Simulation summary

[HSE06] BiZrHfSb, (11-20)-oriented film, around 10 angstroms thick, outermost bismuth swapped out for tin: calculated band-gap energy = 0.00 eV